Formula  Symmetry  Theory  γ_surf [J/m²]
(01-12)-oriented GaCrO3 surface  R32  r2SCAN+U  1.6